transition-state theory on optB88-vdW//r2SCAN+rVV10 predicts that the reaction Cl* + H2 → H* + HCl on Cu(100), with half a layer of Cl in fourfold hollows (c(2×2)) (1.01 nm² slab cell, gas phase at 10 Pa) (remark: r2SCAN+rVV10 missed its lab check on barriers) has an activation energy of the reaction from the adsorbed state, from the local Arrhenius slope at 250 °C of 1.34 eV, a common logarithm of the forward reaction rate coefficient (per second, from the adsorbed state) at 250 °C of -3.9, a log10(k_−1/s⁻¹) for the reverse step at 250 °C of 4.6 and a log10 of the reactive sticking coefficient at 250 °C of -15.6.
transition-state theory on rev-vdW-DF2//r2SCAN+rVV10 predicts that the reaction Mo(CO)6 → Mo(CO)5* + CO at a full inhibitor layer of (dimethylamino)trimethylsilane (bound by SiMe3(NMe2) + H* → SiC3H9* + C2H7N; 2.8 per nm²), less one molecule per cell, on OH-terminated amorphous SiO2 (4.1 OH nm⁻²) (1.45 nm² slab cell, gas phase at 10 Pa) (remark: not checked against measurements; one patch of a glass that a learned potential made; the slab has a lower form; with estimated vibrations) has an activation energy of the reaction from the adsorbed state, from the local Arrhenius slope at 250 °C of 1.44 eV, a common logarithm of the forward reaction rate coefficient (per second, from the adsorbed state) at 250 °C of -1.1, a log10(k_−1/s⁻¹) for the reverse step at 250 °C of 9.9, a kB T² d ln k_des/dT for the gaseous product at 250 °C of 0.06 eV, a log10 of the desorption rate constant of the gaseous product in s⁻¹ at 250 °C of 12.9 and a log10 of the reactive sticking coefficient at 250 °C of -13.8.
transition-state theory on r2SCAN+rVV10 predicts that the reaction N-H* + Ru(EtCp)(NC4H4) → N-Ru(EtCp)* + pyrrole (Ru(EtCp)(NC4H4) = (ethylcyclopentadienyl)(pyrrolyl)ruthenium) on NH2/NH3-terminated AlN(0001), with NH2 on 3/4 and NH3 on 1/4 of the topmost Al atoms (1.00 nm² slab cell, gas phase at 10 Pa) (remark: this method missed its lab check on sticking probabilities; a higher saddle may lie on the way; other bonds change too; the polar slab has an unscreened field) has an activation energy of the reaction from the adsorbed state, from the local Arrhenius slope at 250 °C of 2.19 eV, a log10 of the attempt frequency for reaction from the adsorbed state in s⁻¹ at 250 °C of 13.6, a common logarithm of the forward reaction rate coefficient (per second, from the adsorbed state) at 250 °C of -7.5, a log10(k_−1/s⁻¹) for the reverse step at 250 °C of 6.8 and a log10 of the reactive sticking coefficient at 250 °C of -18.6.
transition-state theory on rev-vdW-DF2//r2SCAN+rVV10 gives the reaction C5H7O2* + H2 → Hacac + H* at a full inhibitor layer of acetylacetone (enol) (bound by Hacac → C5H7O2* + ½ H2; 3.3 per nm²) on clean Mo(110) surface (1.54 nm² slab cell, gas phase at 10 Pa) (remark: r2SCAN+rVV10 missed its lab check on layers' densities and losses) an activation energy of the reaction from the adsorbed state, from the local Arrhenius slope at 250 °C of 0.74 eV, a common logarithm of the forward reaction rate coefficient (per second, from the adsorbed state) at 250 °C of 2.2, a log10(k_−1/s⁻¹) for the reverse step at 250 °C of 11.3 and a log10 of the reactive sticking coefficient at 250 °C of -10.0.